P21/c HfO2 with 9.38% of the cations replaced by Pb, charge-balanced by O vacancies at 4.69% site concentration (σ = 0, single SQS configuration, Hf29Pb3O61) was studied in HSE06 (remark: not checked against measurements), where its average high-frequency dielectric constant ε∞ equals 4.46.
the reaction MoH2Cp2* → MoH2(Cp)* + (Cp)* on Mo(110) precovered with 4.6 H per nm² (in-plane cell area 1.75 nm²) was studied in optB88-vdW//rev-vdW-DF2 (remark: the same calculation in rev-vdW-DF2 missed its lab check on clean surfaces' barriers; the clean surface was searched harder than the layer; the clean surface's value is doubtful), where its change in apparent activation energy relative to the clean surface, both measured from the gas phase equals 0.08 eV.
Within B2GP-PLYP-D3(BJ)//ωB97X-D3(BJ), the loss of H⁻ from AlH2(CF3) on gas-phase electron attachment to leave neutral AlH(CF3) (remark: not checked against measurements) is found to have a thermochemical onset at 0 K of 3.00 eV.
Within r2SCAN, an O atom (bonded to 4 In; to 3 In without the defect; 3.92 Å from the defect) at an O vacancy holding one H (charge +1; as H on metal; the missing O was bonded to 4 In; nearest metals In at 1.8 Å, In at 2.6 Å, In at 2.6 Å, In at 3.6 Å and In at 3.6 Å) in amorphous In2O3 (remark: such values missed their lab check; a learned potential made the glass; includes a lasting rearrangement of the glass) is found to have a C_Q (e²qQ/h) of ¹⁷O of 1.83 MHz and an asymmetry parameter of the nuclear quadrupole interaction of 0.38.
Within HSE06 on r2SCAN+rVV10 geometries, an O-site vacancy at the (010)-plane 180° domain wall in Pca2₁ orthorhombic Hf0.5Zr0.5O2 (with the tetragonal pattern reversed and the polar layers in register, which is locally Pbca, cations ordered in planes that alternate along c, charge +2, defect at (0.25, 0.25, 0.25) of the non-polar parent's cell, 4-fold O site, one defect per 53 Å² of wall) (remark: not checked against measurements; uncorrected for its images' field, which can attract the wall) is found to have a binding energy between defect and domain wall, Eb > 0 for attraction of 0.002 eV and a magnitude of the energy change of the defect from one domain to the other of 0.047 eV.
Within PBEsol ΔSCF on r2SCAN+rVV10 geometries, a surface Al atom (bonded to 6 Ni and 4 Al, and to F of the adsorbate; 0.1 Å above the adsorbate-free surface's top heavy atom) beside intact adsorbed SiMe3F on pristine NiAl (110) facet (adsorbed at an areal density of 1.08/nm²) (remark: its lab check passed, but had no case like this; its calibration, in a metal, may not carry over) is found to have an Al 2p3/2 core-level binding energy relative to EF (calibrated against one experimental peak) of 72.88 eV.
a free-standing (001)-cut slab of Pbca TiO2 (brookite) containing 6 layers of metal atoms (top and bottom surfaces each with 5 HF added per 50 Å², Miller indices of the 9.2 × 5.4 × 5.1 Å cell) was studied in LDA on r2SCAN+rVV10 geometries (remark: not checked against measurements), where its surface energy σ (mean of both faces, relative to the crystal and free HF at 0 K) equals -1.3 J m-2 and its adsorption energy per HF relative to the bare film (negative if favorable) equals -1.661 eV.
gaseous Mn(allyl)⁻ (anion of: (allyl)manganese) was studied in ωB97M-V//ωB97X-D3(BJ), where its GS spin multiplicity equals 6.